DFT results

Within r²SCAN+rVV10, layered hexagonal phase of GaN containing magnesium at 16.7% and silicon at 16.7% of the cation sites, constrained to stay flat (epitaxially strained to the (0001) plane of the wurtzite phase at +2% biaxial strain, single Ga32Mg8Si8N48 SQS) is found to have an effective coordination number (ECN) of Ga of 3.4, a mean Ga bond length of 1.896 Å, an effective coordination number (ECN) of Mg of 4.0, a mean Mg bond length of 2.028 Å, an effective coordination number (ECN) of Si of 3.6 and a mean Si bond length of 1.759 Å.
Ga on Hf's site next to Ta on Hf's site in HfZrO4 [Pc] (polar orthorhombic phase, Hf and Zr in alternate (001) planes, charge -1, spin 1/2, about C1 symmetry) was studied in DD-PBE0 on HSE06 geometries, where its integrated spin density summed over all Ga sites equals 0.00 electrons, its integrated spin density summed over all Hf sites equals 0.01 electrons, its integrated spin density summed over all O sites equals 0.23 electrons, its integrated spin density summed over all Ta sites equals 0.68 electrons and its integrated spin density summed over all Zr sites equals 0.08 electrons.
Vacancy-mediated osmium diffusion in titanium diboride (TiB2) [P6/mmm, hexagonal] (substitutional on the Ti site, paired with V_Ti) was studied in PBEsol on r²SCAN geometries (remark: not checked against measurements; activation energies built on it missed their lab check), where its barrier to migration parallel to the (001) plane equals 6.19 eV, its E_m (3D), upper bound equals 9.17 eV and its peak energy of the highest impurity–vacancy exchange step, measured from the most strongly bound impurity–vacancy pair equals 6.19 eV.
an additional H atom in a-W2C (single cell, highest saddle point on the lowest-barrier percolation path, W neighbors at 1.76, 1.77 and 1.81 Å, no ZPE correction) was studied in r2SCAN meta-GGA (remark: not checked against measurements; for H in metallic glasses such barriers are mostly above the measured ones; a learned potential made the glass), where its permeability activation energy E_Φ per atom referenced to H2(g) equals 0.90 eV and its diffusivity activation energy (E_a) equals 1.13 eV.
An O atom (bonded to 4 Zn; 3.04 Å from the defect) at an O vacancy (charge +2; the missing O was bonded to 1 In and 3 Zn; nearest metals Zn at 2.2 Å, In at 2.3 Å, Zn at 2.3 Å, Zn at 2.5 Å and Zn at 3.3 Å) in amorphous In-Zn-O with In:Zn = 1:5 was studied in HSE06 on r²SCAN geometries (remark: such values missed their lab check; a learned potential made the glass), where its ¹⁷O quadrupolar coupling constant C_Q equals 2.46 MHz.
Within r²SCAN on r²SCAN+rVV10 geometries, a C atom (bonded to 3 F, and to Ru of the surface) of intact adsorbed CF3 on Ru(0001) with one fcc-bound H atom per top-layer Ru atom (adsorbed at an areal density of 0.99/nm²) (remark: at best metastable, as a reacted form is lower) is found to have a C Bader charge (ground state) of 1.69 e, a final-state partial charge on C from Bader analysis, including the charge of the core hole of 0.92 e and a screening electrons gained by the adsorbate with the core hole (Bader count, which overstates charge transfer) of 0.66.
An In atom (neighbours O at 2.01, 2.10, 2.12 and 2.65 Å; nearest metal In at 3.09 Å; 2.46 Å from the defect) with the most spin in its sphere at an O vacancy holding one H (charge 0; as H on metal; the missing O was bonded to 4 In; nearest metals In at 2.4 Å, In at 2.5 Å, In at 2.5 Å, In at 2.5 Å and In at 2.6 Å) in amorphous In2O3 was studied in LAK on r²SCAN geometries (remark: a learned potential made the glass; it may ionize in a larger cell; this form is never the stable one in HSE06), where its s-channel spin population in the atom's projector augmented-wave sphere equals 0.114 electrons, its p-projected spin density integrated over the atomic PAW sphere equals 0.086 electrons and its d-orbital spin population in the atom's PAW sphere equals 0.001 electrons.
Within PBEsol on rescaled r²SCAN geometries, an additional Br atom in a-Ru50Ta50 (in one cell, at the highest saddle of the easiest endless path, with nearby atoms Ru 2.33, Ta 2.39, Ta 2.50, Ru 2.61, Ru 2.71, Ta 2.74, Ta 2.77, Ta 2.85 Å away, without zero-point energy) (remark: not checked against measurements; a most stable site has a host atom moved to another place, and a lower one may have been missed; the chain of hops may not join up in DFT; for H in metallic glasses such barriers are mostly above the measured ones; a learned potential made the glass) is found to have a diffusivity activation energy (E_a) of 2.30 eV.